{"compound": "orthorhombic Y5Rh6In", "space_group": "Immm", "method": "r²SCAN", "N(EF) [per eV per atom]": 0.39}
{"compound": "orthorhombic LaPdZn", "space_group": "Pnma", "method": "r²SCAN", "N(EF) [per eV per atom]": 0.75}
{"compound": "monoclinic Ag4Au2Sn", "space_group": "C2/m", "method": "r²SCAN", "N(EF) [per eV per atom]": 0.21}
{"compound": "Ca7SnGe2N2", "space_group": "Cmmm", "method": "r²SCAN", "N(EF) [per eV per atom]": 0.19}
{"compound": "tetragonal Fe3Pt12Cu", "space_group": "P4/mmm", "method": "r²SCAN", "N(EF) [per eV per atom]": 0.71}
{"compound": "Ba2Au4In3Ga", "space_group": "P-4m2", "method": "r²SCAN", "N(EF) [per eV per atom]": 0.54}
{"compound": "rhombohedral Y2Fe17", "space_group": "R-3m", "method": "r²SCAN", "N(EF) [per eV per atom]": 0.49}
{"compound": "monoclinic Sr3ZnGe3", "space_group": "C2/m", "method": "r²SCAN", "N(EF) [per eV per atom]": 0.14}
{"compound": "La2SiP4", "space_group": "P21/m", "method": "r²SCAN", "N(EF) [per eV per atom]": 0.16}
{"compound": "ScCuGe", "space_group": "Pnma", "method": "r²SCAN", "N(EF) [per eV per atom]": 0.20}
{"compound": "orthorhombic ScMgGa3", "space_group": "Cmcm", "method": "r²SCAN", "N(EF) [per eV per atom]": 0.26}
{"compound": "tetragonal MnAu4", "space_group": "I4/m", "method": "r²SCAN", "N(EF) [per eV per atom]": 0.29}
{"compound": "monoclinic NiCo2Se6", "space_group": "C2/m", "method": "r2SCAN+rVV10", "N(EF) [per eV per atom]": 0.42}
{"compound": "cubic ScFe5", "space_group": "F-43m", "method": "r²SCAN", "N(EF) [per eV per atom]": 0.55}
{"compound": "orthorhombic Sr2Cu2In", "space_group": "Cmmm", "method": "r²SCAN", "N(EF) [per eV per atom]": 0.62}
{"compound": "Sr4Pd2In3", "space_group": "C2/m", "method": "r²SCAN", "N(EF) [per eV per atom]": 0.45}
{"compound": "tetragonal Zr4CrZn3", "space_group": "P4/mmm", "method": "r²SCAN", "N(EF) [per eV per atom]": 0.54}
{"compound": "monoclinic Hf2Pd6Au", "space_group": "C2/m", "method": "r²SCAN", "N(EF) [per eV per atom]": 0.61}
{"compound": "BaLa2Ni9", "space_group": "R-3m", "method": "r²SCAN", "N(EF) [per eV per atom]": 0.61}
{"compound": "tetragonal CaCoAuP", "space_group": "P4/nmm", "method": "r²SCAN", "N(EF) [per eV per atom]": 0.50}
{"compound": "orthorhombic Sr2GaSn", "space_group": "Amm2", "method": "r²SCAN", "N(EF) [per eV per atom]": 0.33}
{"compound": "orthorhombic Pd3Cu2Au7", "space_group": "Fmmm", "method": "r²SCAN", "N(EF) [per eV per atom]": 0.29}
{"compound": "orthorhombic Y6RuAg5", "space_group": "Cmmm", "method": "r²SCAN", "N(EF) [per eV per atom]": 0.73}
{"compound": "orthorhombic Zr3Fe", "space_group": "Pnma", "method": "r²SCAN", "N(EF) [per eV per atom]": 0.92}
{"compound": "tetragonal Sr2Ir3AuGa4", "space_group": "P-4m2", "method": "r²SCAN", "N(EF) [per eV per atom]": 0.44}
{"compound": "monoclinic Ca2LaYTe4", "space_group": "P2/m", "method": "r2SCAN+rVV10", "N(EF) [per eV per atom]": 0.46}
{"compound": "cubic MgCoNiAl", "space_group": "F-43m", "method": "r²SCAN", "N(EF) [per eV per atom]": 0.28}
{"compound": "hexagonal Mg3Pd2Ag3", "space_group": "P-62m", "method": "r²SCAN", "N(EF) [per eV per atom]": 0.32}
{"compound": "hexagonal Hf2Ti3Ir", "space_group": "P63/mmc", "method": "r²SCAN", "N(EF) [per eV per atom]": 1.22}
{"compound": "triclinic Ag6Zn3Ga2", "space_group": "P-1", "method": "r²SCAN", "N(EF) [per eV per atom]": 0.25}
{"compound": "rhombohedral Ta3NbS8", "space_group": "R-3m", "method": "r2SCAN+rVV10", "N(EF) [per eV per atom]": 0.50}
{"compound": "orthorhombic Ti8CoGa2", "space_group": "Immm", "method": "r²SCAN", "N(EF) [per eV per atom]": 0.59}